According to r²SCAN, Sc4Y3N7 (space group C2/m) (C2/m-type order, 52% pairs of dissimilar atoms) has an energy relative to the C2/m order with 48% unlike pairs of 9.010 meV/atom.
According to GGA-PBE, Ni7PtSi8 (space group Cm) (at 5 gigapascals) has a lattice constant a of 11.27 Å, a lattice constant b of 6.681 Å, a lattice constant c of 5.223 Å, a density of 7.012 g/cm³, a mean distance to the nearest neighbour of 2.286 Å and a shortest distance from Si to its first shell of neighbours of 2.257 Å.
According to MACE-MPA-0 (machine-learned potential), NbZrHfN3 (space group I4mm) (biaxially strained by +2% in the (110) plane) has a volume of 12.0 Å³ per atom.
At the HSE06@PBE level, NbK3O8 (space group I-42m) shows a calculated band gap of 5.15 eV.